Simulation summary

ReWTe$_4$ [Cmm2, #35]
functional: rev-vdW-DF2
formation enthalpy: 0.07 eV atom⁻¹

Li3TaSe4 [I-42m]
functional: DFT-LDA
V/N: 23.6 Å³ per atom

RhAu8 [I4/mmm], -3% uniaxial strain along [001]
functional: PET-OMat-S (machine-learned potential)
elastic strain energy: 1.030 meV atom⁻¹
uniaxial stress (tension positive): -0.578 GPa

HgZnSe2 [P63mc]
functional: DFT-LDA
lowest Γ-point phonon frequency excluding acoustic modes (imaginary reported as negative): 22.28 cm-1

NbWSe4 [Cm]
functional: GFN1-xTB (tight binding)
density of states within about 0.2 eV of the Fermi energy: 0.651 states/eV per atom
G$_{Hill}$: 33.82 GPa
Young's modulus (Voigt–Reuss–Hill average): 86.70 GPa
Voigt-Reuss-Hill Poisson ratio ν$_{VRH}$: 0.282

MnIrO4 [C2/m]
functional: HSE06+D3(BJ)
remark: doubtful
calculated bandgap energy: 0.00 eV

ordered Mg$_{0.5}$Hg$_{0.5}$Te [Pmn2$_1$, #31], -1.5% uniaxial strain along [010]
functional: DFT (r2SCAN)
electron effective mass: 0.11 mₑ

Sr$_4$In$_2$Ge$_2$BiAs [Pm, #6]
functional: DFT (PBEsol)
V/N: 31.0 Å³ per atom

Rh4NiCu5 [P3m1], on the lattice of Co4NiCu5
functional: hybrid DFT (HSE06)
net magnetic moment μ: 0.15 μ_B/atom

Zn$_6$SSe$_2$Te$_3$ [Pm, #6], -3% biaxial strain in the (001) plane
functional: DFT (PBEsol)
V/N: 23.5 Å³ per atom

Mn8Co10NiPd [I4/mmm], -2.4% biaxial strain in the (001) plane
functional: DFT (PBEsol)
net magnetic moment μ: 1.66 μ_B/atom

In2SnF4 [I4/mmm]
functional: evGW0@r2SCAN
calculated minimum direct energy gap: 3.354 eV
median ħω of optical transitions: 5.340 eV